Computed values

- amorphous InGaZnO4 of low density (4.75 g/cm³), O atom (neighbours Ga at 1.83 Å (which has 3 O), In at 2.06 Å (6 O), In at 2.13 Å (5 O); 2.73 Å from the defect) at an O vacancy holding two H (charge 0; as two H on metals; the missing O was bonded to 1 In, 1 Ga and 1 Zn; nearest metals Ga at 2.0 Å, Zn at 2.2 Å, In at 2.2 Å, Ga at 3.0 Å and Zn at 3.7 Å): r2SCAN (remark: not checked against measurements; a learned potential made the glass; with the core hole its sign may differ) initial-state O 1s binding-energy shift (relative to its element's mean in the defect-free film) -0.45 eV, initial-state O 1s binding-energy shift (relative to the same atom without the defect) -0.29 eV